Calculated properties

Compound, Case, Theory, Remark, Energy cost of removing a neutral HfCl group with both fragment and surface held rigid [eV]
chlorinated m-HfO2(-111) with 2.3 terminal Cl and 6.9 bridging Cl per nm², "recoil ejection of HfCl from the surface, HfCl kicked as a whole normal to and out of the surface, 5 Hf-O and 1 Hf-Cl bonds to the surface, Hf lying 2.30 Å below the top atom, 1.31 nm² lateral cell, 0 K", HSE06 on r2SCAN geometries, not checked against measurements, 19.48